{"formula": "vacancy-ordered double perovskite dipotassium hexabromoplatinate", "xc": "AM05", "calculated energy band gap [eV]": 0.99}
{"formula": "PbRuP2", "sg": "R3m", "case": "at 4 gigapascals", "xc": "PBEsol", "unit-cell parameter a [Å]": 3.828, "lattice parameter c [Å]": 19.87, "density [g/cm^3]": 7.315, "average nearest-neighbor distance [Å]": 2.318, "minimum distance from P to its nearest neighbors [Å]": 2.212, "longest P–neighbour distance in the first coordination sphere [Å]": 2.243}
{"formula": "ordered Ge0.5Si0.5O2", "sg": "C2", "case": "uniaxial strain ∥ [001]: -1.5%", "xc": "r²SCAN", "calculated energy band gap [eV]": 4.94}
{"formula": "diniobium pentoxide", "sg": "Pmmn", "case": "biaxial ε∥ = +1.2%, (001) plane", "xc": "PBE", "average in-plane stress (tensile positive) [GPa]": 4.716}
{"formula": "rosiaite-type calcium metaantimonate", "xc": "PBE", "directional harmonic mean hole mass ⟨1/mh*⟩⁻¹ [mₑ]": 3.325}
{"formula": "HfSeTe", "sg": "P-6m2", "case": "biaxial ε∥ = -0.5%, (0001) plane", "xc": "LDA", "remark": "doubtful", "electronic density of states near the Fermi level (within about 0.2 eV) [states/eV per atom]": 0.368}
{"formula": "AlIn2N3", "sg": "Cc", "xc": "r²SCAN", "In-site bond length averaged over the 3 nearest neighbours [Å]": 2.155}
{"formula": "Li2BiAsF12", "sg": "P-1", "xc": "r²SCAN", "calculated energy band gap [eV]": 3.91}
{"formula": "cubic caesium tin chloride", "xc": "MS2", "CBM effective mass [mₑ]": 0.18}
{"formula": "ordered MoS1.5Se0.5", "case": "atomically thin sheet, uniaxial strain εxx = +0.75%, x ∥ shortest lattice vector", "xc": "Stillinger-Weber (force field)", "strain energy Es [meV/atom]": 0.486, "σ2D (uniaxial, tensile positive) [N/m]": 0.710}
{"formula": "Au3Cd", "sg": "P6_3/mmc", "xc": "revPBE+D3(BJ)", "remark": "doubtful", "electronic density of states near the Fermi level (within about 0.2 eV) [states/eV per atom]": 0.231}
{"formula": "CdZn3S3Se", "sg": "Pm", "xc": "GLLB-SC", "calculated energy band gap [eV]": 2.89}
{"formula": "FeCo7", "sg": "P4/mmm", "xc": "r²SCAN", "total magnetic moment per atom [μ_B/atom]": 1.91}
{"formula": "TiSiC2", "sg": "R3m", "case": "with the lattice vectors of HfSiC2", "xc": "PBEsol", "remark": "without LO-TO splitting", "top zone-centre optical mode [cm^-1]": 644}
{"formula": "Fe3PdN", "sg": "Pm-3m", "case": "+2.4% biaxial strain in the (001) plane, other dimensions held", "xc": "PBE", "remark": "doubtful", "strain energy Es [meV/atom]": 16.90}
{"formula": "ordered Sn1.5Ge0.5C", "sg": "P3m1", "xc": "PET-OMAD-S (machine-learned potential)", "cell volume per atom [Å³/atom]": 19.4}